{"compound": "GaPd7Ca2P3", "space_group": "I-4m2, tetragonal", "system": "neutral palladium-on-phosphorus antisite (Pd_{P}) (4-fold site), 26-atom supercell", "method": "DFT (r2SCAN)", "average outward relaxation of the first-neighbor shell around the defect [Å]": 0.197, "displacement d_max of the most displaced host atom [Å]": 0.387}
{"compound": "AlNiCoRu", "space_group": "I-4m2, tetragonal", "system": "neutral nickel-on-ruthenium antisite (Ni_{Ru}), 32-atom supercell", "method": "DFT (r2SCAN)", "average outward relaxation of the first-neighbor shell around the defect [Å]": -0.046, "displacement d_max of the most displaced host atom [Å]": 0.063}
{"compound": "Al12FeMn", "space_group": "Amm2, orthorhombic", "system": "neutral aluminum vacancy (V_{Al}) (next to 9 Al and 2 Mn), 28-atom supercell", "method": "DFT (r2SCAN)", "remark": "doubtful", "average outward relaxation of the first-neighbor shell around the defect [Å]": -0.019, "displacement d_max of the most displaced host atom [Å]": 0.094}
{"compound": "ordered AlP0.25As0.75", "space_group": "Pm, monoclinic", "system": "neutral aluminum vacancy (V_{Al}) (site 3 of 4), 32-atom supercell", "method": "DFT (r2SCAN)", "average outward relaxation of the first-neighbor shell around the defect [Å]": -0.026, "displacement d_max of the most displaced host atom [Å]": 0.084}
{"compound": "NiBa2P", "space_group": "R3m, rhombohedral", "system": "neutral barium vacancy (V_{Ba}) (site 2 of 2), 28-atom supercell", "method": "DFT (r2SCAN)", "average outward relaxation of the first-neighbor shell around the defect [Å]": 0.011, "displacement d_max of the most displaced host atom [Å]": 0.133}
{"compound": "CrFe4Rh", "space_group": "F-43m", "system": "neutral Rh vacancy, 24-atom cell", "method": "DFT (r2SCAN)", "average outward relaxation of the first-neighbor shell around the defect [Å]": 0.022, "displacement d_max of the most displaced host atom [Å]": 0.049}
{"compound": "Bi3Sc2SbTe9", "space_group": "P1, triclinic", "system": "neutral antimony-on-bismuth antisite (Sb_{Bi}) (site 3 of 3), 30-atom supercell", "method": "r2SCAN+D3(BJ)", "average outward relaxation of the first-neighbor shell around the defect [Å]": -0.049, "displacement d_max of the most displaced host atom [Å]": 0.077}
{"compound": "Cu2Pd7", "space_group": "P-31m, trigonal", "system": "neutral palladium vacancy (V_{Pd}) (next to 6 Cu and 6 Pd), 27-atom supercell", "method": "DFT (r2SCAN)", "average outward relaxation of the first-neighbor shell around the defect [Å]": -0.035, "displacement d_max of the most displaced host atom [Å]": 0.092}
{"compound": "ordered MoS1.2Se0.8", "space_group": "Cm, monoclinic", "system": "neutral sulfur-on-molybdenum antisite (S_{Mo}) (next to 5 S and 1 Se), 30-atom supercell", "method": "r2SCAN+D3(BJ)", "average outward relaxation of the first-neighbor shell around the defect [Å]": 0.062, "displacement d_max of the most displaced host atom [Å]": 0.105}
{"compound": "NbRuGe", "space_group": "P-6m2", "system": "neutral Ru-on-Nb antisite, 36-atom cell", "method": "DFT (r2SCAN)", "average outward relaxation of the first-neighbor shell around the defect [Å]": -0.037, "displacement d_max of the most displaced host atom [Å]": 0.093}
{"compound": "Mn6ZnGeN2", "space_group": "P4/mmm", "system": "neutral N vacancy, 40-atom cell", "method": "DFT (r2SCAN)", "average outward relaxation of the first-neighbor shell around the defect [Å]": -0.060, "displacement d_max of the most displaced host atom [Å]": 0.074}
{"compound": "ordered Sn0.5Ge6.5C", "space_group": "Cm, monoclinic", "system": "neutral carbon vacancy (V_{C}) (site 1 of 2), 48-atom supercell", "method": "DFT (r2SCAN)", "average outward relaxation of the first-neighbor shell around the defect [Å]": -0.926, "displacement d_max of the most displaced host atom [Å]": 0.926}
{"compound": "K2TiNbO6", "space_group": "P4mm", "system": "neutral K vacancy (site 1 of 2), 30-atom cell", "method": "DFT (r2SCAN)", "average outward relaxation of the first-neighbor shell around the defect [Å]": 0.018, "displacement d_max of the most displaced host atom [Å]": 0.104}
{"compound": "CaPtSn", "space_group": "P31m", "system": "neutral Pt vacancy (next to 6 Ca and 3 Sn), 27-atom cell", "method": "DFT (r2SCAN)", "average outward relaxation of the first-neighbor shell around the defect [Å]": 0.021, "displacement d_max of the most displaced host atom [Å]": 0.058}
{"compound": "MgBaS2O8", "space_group": "R-3, rhombohedral", "system": "neutral magnesium vacancy (V_{Mg}), 48-atom supercell", "method": "DFT (r2SCAN)", "average outward relaxation of the first-neighbor shell around the defect [Å]": 0.180, "displacement d_max of the most displaced host atom [Å]": 0.217}
{"compound": "Ga2Se2Te", "space_group": "Cc, monoclinic", "system": "neutral tellurium-on-gallium antisite (Te_{Ga}) (next to 3 Se and 1 Te), 40-atom supercell", "method": "DFT (PBEsol)", "average outward relaxation of the first-neighbor shell around the defect [Å]": 0.286, "displacement d_max of the most displaced host atom [Å]": 0.574}
{"compound": "HfTi4Al2C3", "space_group": "R-3m", "system": "neutral C vacancy (next to 3 Hf and 3 Ti), 40-atom cell", "method": "DFT (r2SCAN)", "average outward relaxation of the first-neighbor shell around the defect [Å]": 0.061, "displacement d_max of the most displaced host atom [Å]": 0.086}
{"compound": "In7P3AsSb3", "space_group": "Cm, monoclinic", "system": "neutral phosphorus-on-indium antisite (P_{In}) (site 6 of 7), 42-atom supercell", "method": "DFT (r2SCAN)", "average outward relaxation of the first-neighbor shell around the defect [Å]": -0.107, "displacement d_max of the most displaced host atom [Å]": 0.180}
{"compound": "Hf6C", "space_group": "P-31m, trigonal", "system": "neutral carbon vacancy (V_{C}), 28-atom supercell", "method": "DFT (r2SCAN)", "average outward relaxation of the first-neighbor shell around the defect [Å]": 0.006, "displacement d_max of the most displaced host atom [Å]": 0.033}
{"compound": "AuMn2Zr3", "space_group": "P4/mmm, tetragonal", "system": "neutral zirconium vacancy (V_{Zr}) (14-fold site), 24-atom supercell", "method": "DFT (r2SCAN)", "average outward relaxation of the first-neighbor shell around the defect [Å]": 0.013, "displacement d_max of the most displaced host atom [Å]": 0.154}
{"compound": "RuScSr2O6", "space_group": "C2/m, monoclinic", "system": "neutral oxygen vacancy (V_{O}) (5-fold site), 30-atom supercell", "method": "DFT (r2SCAN)", "remark": "not the ground state", "average outward relaxation of the first-neighbor shell around the defect [Å]": 0.016, "displacement d_max of the most displaced host atom [Å]": 0.204}
{"compound": "GaAlSb2", "space_group": "R3m", "system": "neutral Sb vacancy (next to 4 Al), 32-atom cell", "method": "DFT (r2SCAN)", "average outward relaxation of the first-neighbor shell around the defect [Å]": -0.208, "displacement d_max of the most displaced host atom [Å]": 0.652}
{"compound": "Al4InP4As", "space_group": "Imm2, orthorhombic", "system": "neutral aluminum vacancy (V_{Al}) (site 2 of 4), 30-atom supercell", "method": "DFT (r2SCAN)", "average outward relaxation of the first-neighbor shell around the defect [Å]": -0.105, "displacement d_max of the most displaced host atom [Å]": 0.293}
{"compound": "ordered Hf0.5Zr0.5Cr2", "space_group": "F-43m, cubic", "system": "neutral chromium-on-hafnium antisite (Cr_{Hf}), 24-atom supercell", "method": "DFT (r2SCAN)", "average outward relaxation of the first-neighbor shell around the defect [Å]": -0.014, "displacement d_max of the most displaced host atom [Å]": 0.043}